Computed values

- amorphous In-Ga-Zn oxide (In:Ga:Zn = 10:1:1), In atom (bonded to 6 O at 2.11 to 2.26 Å), defect-free, quenched sample 7: HSE06 on r2SCAN geometries (remark: such values missed their lab check, which had only other elements; a learned potential made the glass) ¹¹⁵In C_Q -103 MHz
- amorphous In-Ga-O with In:Ga = 2:1, In atom (bonded to 5 O at 2.06 to 2.22 Å), pristine, quenched model 5: HSE06 on r2SCAN geometries (remark: such values missed their lab check, which had only other elements; a learned potential made the glass) ¹¹⁵In C_Q 168 MHz